formula; space group; system; functional; volume [Å³ per atom]
KRbY2Cd2As4; Cm; biaxially strained by +3% in the (001) plane; GGA-PBEsol; 27.3